Computed values

## monoclinic La6GeBi2Te3 in C2/m, #12, neutral La interstitial, 36-site supercell, all Δμ = 0 relative to the elemental phases
hybrid DFT (HSE06) results
remark: doubtful: it includes the strain energy of another functional's geometry
formation energy: 3.2 eV

## monoclinic Ca3Mg2Ag in C2/m, #12, neutral H interstitial, 36-site supercell, all Δμ = 0 relative to the elemental phases
DFT (r2SCAN) results
formation energy: -0.5 eV

## trigonal Ru2Rh in P-3m1, #164, neutral Ru on the Rh site, 54-site supercell, μ_Rh at the Rh-rich limit
DFT (PBEsol) results
formation energy: 0.0 eV

## HfCu2Al in P63/mmc, neutral Cu interstitial, 32-atom cell, from the pure elements
DFT (LDA) results
remark: doubtful: it includes the strain energy of another functional's geometry
formation energy: -0.2 eV

## monoclinic InGa4N5 in Cm, #8, neutral vacancy on the Ga sublattice (site 3 of 4), 30-site supercell, all Δμ = 0 relative to the elemental phases
DFT (r2SCAN) results
formation energy: 7.3 eV

## trigonal TaPt3S4Se4 in P3m1, #156, neutral vacancy on the Pt sublattice (site 1 of 3), 36-site supercell, all Δμ = 0 relative to the elemental phases
PET-OMat-S (machine-learned potential) results
remark: doubtful: it includes the strain energy of another functional's geometry
formation energy: 3.5 eV

## WP2 in C2/m, neutral W interstitial, 36-atom cell, P-rich
DFT (r2SCAN) results
formation energy: 5.3 eV

## rhombohedral TaNbC2 in R-3m, #166, neutral Ta on the Nb site, 32-site supercell, all Δμ = 0 relative to the elemental phases
DFT (PBEsol) results
formation energy: -0.1 eV

## RuTlOCl4, neutral vacancy on the Tl sublattice in a sheet, 28-site supercell, all Δμ = 0 relative to the elemental phases
SevenNet-l3i5 (machine-learned potential) results
formation energy: 2.4 eV

## tetragonal YAuBi2 in P4/mmm, #123, neutral vacancy on the Bi sublattice, 32-site supercell, all Δμ = 0 relative to the elemental phases
MACE-MPA-0 (machine-learned potential) results
formation energy: 0.4 eV

## RaB2SnO6 in R-3, neutral B interstitial, 40-atom cell, from the pure elements
r2SCAN+D3(BJ)-ATM results
remark: doubtful: the cell's symmetry or starting geometry may have kept it from a lower structure
formation energy: 7.2 eV

## cubic MgTiFe4 in F-43m, #216, neutral vacancy on the Ti sublattice, 24-site supercell, all Δμ = 0 relative to the elemental phases
DFT (PBEsol) results
remark: doubtful
formation energy: 4.3 eV

## La5Ga2Sn in I4/mcm, neutral H interstitial, 32-atom cell, from the pure elements
DFT (LDA) results
remark: doubtful: it includes the strain energy of another functional's geometry
formation energy: -1.0 eV

## Ca2Pt3PdSi4 in C222, neutral Pd-on-Ca antisite, 30-atom cell, from the pure elements
DFT (PBEsol) results
remark: doubtful
formation energy: 2.7 eV

## triclinic NiBiAsO5 in P-1, #2, neutral vacancy on the Bi sublattice, 32-site supercell, all Δμ = 0 relative to the elemental phases
DFT (r2SCAN) results
formation energy: 5.6 eV

## Mg6RhIn2 in P31m, neutral Rh-on-In antisite, 54-atom cell, from the pure elements
vdW-DF2 results
remark: doubtful: it includes the strain energy of another functional's geometry
formation energy: -1.4 eV

## ScSb5Se3Te6 in P1, neutral Te vacancy (site 1 of 6), 30-atom cell, from the pure elements
r2SCAN+rVV10 results
remark: doubtful: it includes the strain energy of another functional's geometry
formation energy: 1.7 eV

## monoclinic GeSeTe in C2, #5, neutral vacancy on the Ge sublattice, 36-site supercell, all Δμ = 0 relative to the elemental phases
optPBE-vdW results
remark: doubtful: it includes the strain energy of another functional's geometry
formation energy: 1.1 eV

## monoclinic In5GaP3As3 in Pm, #6, neutral Ga on the In site (site 5 of 5), 24-site supercell, all Δμ = 0 relative to the elemental phases
DFT (PBEsol) results
formation energy: -0.1 eV

## rhombohedral RbCaCl3 (rubidium calcium trichloride) in R3c, #161, neutral Rb on the Ca site, 40-site supercell, all Δμ = 0 relative to the elemental phases
optB88-vdW results
remark: doubtful: it includes the strain energy of another functional's geometry
formation energy: 4.8 eV

## cubic Ba2UCoS6 in Fm-3m, #225, neutral vacancy on the U sublattice, 40-site supercell, all Δμ = 0 relative to the elemental phases
DFT (PBEsol) results
formation energy: 6.1 eV

## VPt12Au3 in P4/mmm, neutral Pt vacancy (site 2 of 5), 32-atom cell, from the pure elements
hybrid DFT (HSE06) results
remark: doubtful: it includes the strain energy of another functional's geometry
formation energy: 0.8 eV

## rhombohedral GaAl6P6As in R3m, #160, neutral F interstitial, 42-site supercell, all Δμ = 0 relative to the elemental phases
DFT (r2SCAN) results
formation energy: -2.0 eV

## tetragonal La9AlSn2 in P4/mmm, #123, neutral vacancy on the La sublattice (site 2 of 4), 24-site supercell, all Δμ = 0 relative to the elemental phases
BLYP results
remark: doubtful: it includes the strain energy of another functional's geometry
formation energy: 0.6 eV